B3 BeTe was studied in phonons at Γ and the response to a field (r2SCAN), where its static permittivity, as AMSET was given it equals 8.2 and its polar phonon's effective energy equals 62 meV.
Within DFT-HSE06, Al6As4O15 (P-1) is found to have a calculated band gap of 5.06 eV.
BaMnO3 (Pnma) was studied in DFT-HSE06, where its calculated least direct gap equals 4.13 eV, its density equals 5.78 g/cm³ and its energy above competing phases equals -27 meV/atom. Experiment gives BaMnO3 (β, hexagonal, P63/mmc) a density of 6.11 g/cm³ (X-ray density).
SiB4P3 (P-43m) was studied in DFT-r2SCAN, where its shear modulus equals 96 GPa and its Young's modulus equals 240 GPa.